Compound, Space group, System, Theory, Remark, "Segregation energy to the dislocation with E_F at VBM + 0.23 eV, sign chosen so that positive means attraction [eV]", "Segregation energy to the dislocation with E_F at VBM + 0.73 eV, sign chosen so that positive means attraction [eV]"
silicon (Si), Fd-3m, "interstitial Ag at the perfect 60° dislocation, Burgers vector 1/2⟨110⟩, line along ⟨110⟩, glide plane (111), core structure: glide set, with a 5/7 ring and its core atoms paired along the line, one defect per 15.4 Å of line", HSE06 on r2SCAN geometries, the same calculation in r2SCAN missed its lab check, 1.43, 1.43